| compound | case | theory | remark | intersite spread in the chemical shift of the Ga 2p photoelectron binding energy (1σ, restricted to the 25 sites where that atom is Ga) [eV] | intersite spread in the chemical shift of the In 3d photoelectron binding energy (1σ, restricted to the 36 sites where that atom is In) [eV] |
|---|---|---|---|---|---|
| amorphous InGaZnO4 | metal with a share of the trapped electrons at an O vacancy holding one H (charge -1; with two electrons trapped on metals) | r²SCAN ΔSCF | not checked against measurements; a learned potential made the glass; some sites may ionize in a larger cell; some sites aren't minima in HSE06; some sites include a lasting rearrangement of the glass; most sites are probably less stable than at charge +1 | 0.27 | 0.31 |